DFT (r2SCAN) run on In2GaP2Sb [Cm], (010) surface, 4.2 Å film finished: theoretical band gap = 1.84 eV
r²SCAN+rVV10 run on Mg2Ga2S5 [P-3m1, no. 164], nanosheet, 1 monolayer finished: theoretical band gap = 1.97 eV